Calculated properties

r²SCAN predicts that SnTl2ZnSr2 (Cm, no. 8) has an energy released on N2 uptake of 0.67 eV per molecule and a first-step N2 uptake by mass of 1.8 %.
r²SCAN predicts that Ni7Co3 (C2/m, no. 12) (remark: not an altermagnet) has a maximum spin polarization of the current over all directions of 0.00 %, a maximal altermagnetic spin-splitting energy of 0.00 eV and an average AM spin splitting of 0.000 eV.
r²SCAN gives Pt3Ge5 (P4/mmm, no. 123) a net magnetization of 0.00 μ_B/atom.
DD-r2SCANH with spin-orbit coupling gives bismuth trioxide (P3, no. 143) a computed band gap of 3.82 eV. Experiment gives Bi2O3 (δ) a band gap of 2.75 eV (indirect).
r2SCAN+rVV10 gives Pb5O4 (P4/nmm, no. 129) an E_form of -1.11 eV per atom.
r2SCAN+rVV10 gives Sn2Sc2O5 (Pcca, no. 54) a net magnetization of 0.00 μ_B/atom.
r²SCAN predicts that Cu2NbO3 (P6/mmm) has a net magnetization of 0.00 μ_B/atom.
r²SCAN predicts that germanium disulphide (P42/nmc, no. 137) has a net magnetization of 0.00 μ_B/atom.
r2SCANh gives V2O5 (Pnma) (element: Li) an average binding energy per Li atom in the voids of 3.66 eV, a mean lithium intercalation potential of 3.66 V, a volume expansion upon Li insertion of 2.2 %, a lithium atoms accommodated per host formula unit of 1 and a computed Eg (Li-filled) of 1.75 eV.
r2SCAN+rVV10 gives Co2La2S5 (Pbam, no. 55) an E_form of -1.40 eV per atom.
r²SCAN gives a (120)-oriented AlW4 surface (I4/m, no. 87) an E_surf of 3.44 J m-2.
r²SCAN predicts that Sc8O11 (P212121, no. 19) (spin polarisation off) has a theoretical density of 3.73 g/cc and a cohesive energy Ec of 7.03 eV per atom.